According to PET-OMat-S (machine-learned potential), Cr3Te4 [No. 148] has an energy of formation of -0.10 eV/atom.
At the HSE06+D3(BJ) level, Nb2TaS3Se3 [No. 156] (remark: doubtful: it includes the strain energy of another functional's geometry) shows an energy of formation of -1.04 eV/atom.